Computed values

| Crystal | System | Theory | Remark | Lattice thermal conductivity at 300 K for a defect concentration of 1 × 10¹⁷ cm⁻³ [W/m-K] | κL at 300 K with 1 × 10¹⁸ defects/cm³ [W/m-K] | κL at 300 K with 1 × 10¹⁹ defects/cm³ [W/m-K] | κL at 300 K with 1 × 10²⁰ defects/cm³ [W/m-K] | Lattice thermal conductivity at 300 K for a defect concentration of 1 × 10²¹ cm⁻³ [W/m-K] |
|---|---|---|---|---|---|---|---|---|
| zinc blende silicon carbide | F_i defect, charge +1, no free-carrier scattering | HSE06 (partly with r2SCAN force constants) + T-matrix and Boltzmann transport | the same calculation in r2SCAN missed its lab check on dopants that give free carriers; the defect's scattering is probably a little low; may not be converged in the phonon mesh; from a small supercell, whose images affect the defect strongly; rough, as an atom is too loosely held to be harmonic | 540 | 533 | 480 | 314 | 136 |